Calculated properties

We ran DFT-LDA on ordered TiPtGe₀.₅Si₀.₅ [R3m, #160] and found that its lowest zone-center optical phonon frequency (negative if imaginary) is 91.28 cm⁻¹.

We ran DFT (r2SCAN) on Ca2 N2 Sr1 [P3̄m1, #164] and found that its calculated electronic band gap is 2.12 eV.

We ran DFT (PBEsol) on Cu1 Mg1 Ti1 Zn1 [F4̄3m, #216] (at 5 GPa) and found that its DOS within ~0.2 eV of EF is 0.511 states/eV per atom and its mean Fermi velocity ⟨vF⟩ is 4.247 10⁵ m/s.

When Pt2AgGa [I4/mmm] is calculated with WC, the cell volume per atom is 15.3 Å^3/atom.

We ran DFT (r2SCAN) on Nb1 V4 W1 [F4̄3m, #216] and found that its lowest zone-center optical phonon frequency (negative if imaginary) is 165.1 cm⁻¹.

When Al1 La6 Si1 Zn4 [I4/mmm, #139] is calculated with SevenNet-l3i5 (machine-learned potential), the lowest zone-center optical phonon frequency (negative if imaginary) is 50.00 cm⁻¹.

When Cu4 Sb1 Sn1 [P4/mmm, #123] is calculated with DFT (PBEsol), the calculated electronic band gap is 0.00 eV.

When AlB2N3 [Imm2] (at 6 GPa) is calculated with DFT (r2SCAN), the cell volume per atom is 7.1 Å^3/atom.

When Lu2 N1 [R3̄m, #166] (on the lattice of Sc2N) is calculated with DFT (r2SCAN), the lowest zone-center optical phonon frequency (negative if imaginary) is 119.8 cm⁻¹, the phonon-induced electrical resistivity parallel to the basal plane at 300 K is 18.25 micro-ohm cm, the ρc (phonon-limited, 300 K) is 47.67 micro-ohm cm, the total EPC strength λ is 0.368 and the electron mean free path at 300 K is 5.973 nm.

We ran hybrid DFT (HSE06) on Pd2 Ta1 [Immm, #71] (-0.75% biaxial strain in the (100) plane) (remark: without LO-TO splitting) and found that its top zone-centre optical mode is 215 cm⁻¹.

We ran evGW0@r2SCAN on Ag1 B1 O2 [Cc, #9] and found that its calculated electronic band gap is 3.52 eV.

When YTi2Mn3 [P4/mmm] is calculated with mBEEF (remark: doubtful: the cell isn't fully relaxed), the cell volume per atom is 17.9 Å^3/atom.